First-principles data

Compound, Symmetry, Method, Result
D023 Pd₃In, -, DFT (r2SCAN), elastic constant (C11) 214 GPa; elastic constant (C12) 122 GPa; elastic constant (C13) 146 GPa; elastic constant (C33) 198 GPa; elastic constant (C44) 82.9 GPa; elastic constant (C66) 58.4 GPa
Ti₂MoMn₃, P4/mmm, DFT (r2SCAN), elastic constant (C11) 393 GPa; elastic constant (C12) 108 GPa; elastic constant (C13) 91.0 GPa; elastic constant (C33) 337 GPa; elastic constant (C44) 80.5 GPa; elastic constant (C66) 83.5 GPa
C₂H₈CdCl₃N, P2₁/c, r²SCAN+rVV10, elastic constant (C11) 18.1 GPa; elastic constant (C12) 12.7 GPa; elastic constant (C13) 14.2 GPa; elastic constant (C22) 22.1 GPa; elastic constant (C23) 12.6 GPa; elastic constant (C33) 46.5 GPa
Cu₁₀Hg₃Zn₂Sn₅S₂₀, C2, DFT (r2SCAN), elastic constant (C11) 108 GPa; elastic constant (C12) 62.1 GPa; elastic constant (C13) 49.2 GPa; elastic constant (C22) 95.7 GPa; elastic constant (C23) 63.5 GPa; elastic constant (C33) 109 GPa
C₂₂H₁₆F₆O₂S₂, P1̄, r²SCAN+rVV10, elastic constant (C24) 0.3 GPa; elastic constant (C25) -1.8 GPa; elastic constant (C26) -0.7 GPa; elastic constant (C34) 1.5 GPa; elastic constant (C35) -0.4 GPa; elastic constant (C36) 1.3 GPa
SrAlNbO₅, C2/c, DFT (r2SCAN), elastic constant (C46) 22.2 GPa
SrAg₂InGe, Imm2, DFT (r2SCAN), elastic constant (C11) 103 GPa; elastic constant (C12) 22.5 GPa; elastic constant (C13) 48.4 GPa; elastic constant (C22) 105 GPa; elastic constant (C23) 45.7 GPa; elastic constant (C33) 100 GPa
InGa₂AlO₆, C2/c, DFT (r2SCAN), elastic constant (C44) 107 GPa; elastic constant (C55) 82.6 GPa; elastic constant (C66) 49.1 GPa; elastic constant (C15) 7.9 GPa; elastic constant (C25) 23.2 GPa; elastic constant (C35) -16.3 GPa
Sc₂NiPt₃, Cmmm, DFT (r2SCAN), elastic constant (C44) 75.3 GPa; elastic constant (C55) 97.1 GPa; elastic constant (C66) 102 GPa
CaAu₂Ge₂, I4/mmm, DFT (r2SCAN), elastic constant (C11) 126 GPa; elastic constant (C12) 47.5 GPa; elastic constant (C13) 71.8 GPa; elastic constant (C33) 139 GPa; elastic constant (C44) 22.6 GPa; elastic constant (C66) 5.2 GPa
NH₄Ge₃O₄(BO₄), P1̄, DFT (r2SCAN), elastic constant (C11) 144 GPa; elastic constant (C12) 25.8 GPa; elastic constant (C13) 42.1 GPa; elastic constant (C22) 89.7 GPa; elastic constant (C23) 35.0 GPa; elastic constant (C33) 97.2 GPa
Sr₂Pd₅In₄, Fmmm, DFT (r2SCAN), elastic constant (C44) 16.5 GPa; elastic constant (C55) 40.0 GPa; elastic constant (C66) 21.0 GPa
Cr₂V₄O₁₃, P2₁/c, r²SCAN+U, elastic constant (C46) 9.3 GPa
Dy₃NiGaS₇, P6₃, DFT (r2SCAN), elastic constant (C11) 118 GPa; elastic constant (C12) 37.2 GPa; elastic constant (C13) 48.6 GPa; elastic constant (C33) 116 GPa; elastic constant (C44) 41.1 GPa
MnCo₃, P4/mmm, DFT (r2SCAN), elastic constant (C11) 257 GPa; elastic constant (C12) 130 GPa; elastic constant (C13) 138 GPa; elastic constant (C33) 250 GPa; elastic constant (C44) 149 GPa; elastic constant (C66) 149 GPa
La3SnO, C2/m, r²SCAN+rVV10, elastic constant (C46) -3.3 GPa